1. Cu2Al3 intermetallic [I4/mmm], (101) facet, 10.9 Å thin film: DFT (r2SCAN) (remark: doubtful: it includes the strain energy of another functional's geometry) γ_surf 1.27 J/m2
2. hafnium orthosilicate [Cmmm], (010) facet, 9.8 Å thin film: revPBE (remark: doubtful: it includes the strain energy of another functional's geometry) γ_surf 1.18 J/m2
3. gallium vanadium carbide GaVC2 [R3m], (11-20) facet, 8.2 Å thin film: MACE-MPA-0 (machine-learned potential) γ_surf 1.67 J/m2
4. PtNiGe2 [Pmn21], (100) surface, 5.5 Å film: DFT (PBE) γ_surf 1.21 J/m2
5. CoCuSn2 intermetallic [P-3m1], (10-10) facet, 13.8 Å thin film: PET-OMat-S (machine-learned potential) γ_surf 0.93 J/m2
6. TiWTaC3 [P3m1], (11-20) surface, 4.6 Å film: MACE-MPA-0 (machine-learned potential) γ_surf 2.85 J/m2
7. Cs2KRbS6 [Cm], (010) surface, 7.6 Å film: PET-MAD-S 1.6 (machine-learned potential) γ_surf 0.25 J/m2
8. aluminum scandium nitride AlSc2N3 [Immm], (001) facet, 9.2 Å thin film: DFT (PBE) γ_surf 2.50 J/m2
9. CoPt2Ni3 intermetallic [C2/m], (100) facet, 12.8 Å thin film: EAM (force field) γ_surf 2.49 J/m2
10. MnP-type PdGe [Pnma], (010) surface, 7.1 Å film: PET-OMAD-S (machine-learned potential) γ_surf 1.28 J/m2
11. MnP-type NiSi [Pnma], (100) surface, 5.1 Å film: DFT (PBEsol) γ_surf 2.38 J/m2
12. NaTl [Fd-3m], (001) surface, 11.2 Å film: DFT (PBEsol) γ_surf 0.41 J/m2